PBEsol ΔSCF on r2SCAN geometries predicts that Si on N's site next to Si on N's site in β-Si3N4 in P63/m (charge 0, on the N site with 3 Si at 1.73 Å, atom: N with 3 Si at 1.76 Å, 3.1 Å from the defect) (remark: such values missed their lab check) has a N 1s XPS chemical shift vs. the equivalent site in the defect-free crystal of 0.32 eV and a N 1s core-level binding energy shift relative to the average over N sites in the perfect crystal of 0.04 eV.

PBEsol ΔSCF on r2SCAN+rVV10 geometries predicts that an N atom (in a molecule with no bond to the surface; bonded to H, C and N; donating an H bond to O) of intact adsorbed 1,2,4-triazole on (101) surface of α-cristobalite SiO2 with a single-silanol density of 4.9 nm⁻² (adsorbed at a surface density of 0.61 × 10¹⁴ per cm²) (remark: not checked against measurements) has a core-level N 1s binding-energy shift (relative to N bonded to H, C and N in gaseous triazole) of -0.11 eV.